Calculated properties

| crystal | symmetry | case | theory | remark | disordering temperature by a learned potential's cluster expansion, scaled to DFT [K] | temperature of full disorder by a learned potential's cluster expansion, scaled to DFT [K] |
|---|---|---|---|---|---|---|
| monoclinic BaSi3P2S4 | #5 | pair: P S | PET-MAD scaled to r²SCAN+rVV10, in a cluster expansion on structures that the potential relaxed and DFT didn't | or higher | 4000 | 4000 |